Cs2RbTlPd2S4 [Cm], +3.38% shear strain between [001] and [010] by r2SCAN meta-GGA => static dielectric constant 13.0